{"formula": "a-Ga-Zn-O (cation ratio Ga:Zn = 5:1)", "case": "Ga atom (with a share of the trapped electrons; neighbours O at 1.89, 1.93 and 1.96 Å; H at 2.13 Å; nearest metal Ga at 2.51 Å; 1.59 Å from the defect) at an O vacancy holding one H (charge -1; as H on metal; the missing O was bonded to 3 Ga; nearest metals Ga at 1.6 Å, Ga at 2.1 Å, Ga at 2.2 Å, Zn at 3.2 Å and Ga at 3.6 Å)", "xc": "r2SCAN", "remark": "a learned potential made the glass; metals trap two of the electrons", "change in s-orbital occupation in the atomic sphere relative to the same atom in the defect-free structure": 0.07}